Simulation summary

formula, space group, case, functional, result
MoScO2, R-3m, -, rMS-RPBEl, density of states N(E) averaged over approximately E_F ± 0.2 eV 0.458 states/eV per atom; mean Fermi speed 4.893 10⁵ m/s
Ti5ZnGa2, I4/mmm, "(100) surface, 4.0 Å film", DFT-PBEsol, density of states N(E) averaged over approximately E_F ± 0.2 eV 1.453 states/eV per atom
Pt2LaSrAs2 (11-20), P-3m1, d_slab = 6.4 Å, r2SCAN+SOC, density of states N(E) averaged over approximately E_F ± 0.2 eV 0.832 states/eV per atom
PtN2 (platinum pernitride), -, "(001) thin film, ca. 12 Å thick, outermost nitrogen exchanged for phosphorus", DFT-PBEsol, density of states N(E) averaged over approximately E_F ± 0.2 eV 0.349 states/eV per atom
InTi3, I4/mmm, -, DFT-PBEsol, density of states N(E) averaged over approximately E_F ± 0.2 eV 0.958 states/eV per atom; mean Fermi speed 2.394 10⁵ m/s
Al2Sr3Ge2 (010), Immm, d_slab = 7.2 Å, DFT-HSE06, density of states N(E) averaged over approximately E_F ± 0.2 eV 0.470 states/eV per atom
PtRh3, P63/mmc, -, DFT-HSE06, density of states N(E) averaged over approximately E_F ± 0.2 eV 1.470 states/eV per atom
La3Pt2CuIn3, P-62m, "(10-10) surface, 20.0 Å film", DFT-r2SCAN, density of states N(E) averaged over approximately E_F ± 0.2 eV 0.653 states/eV per atom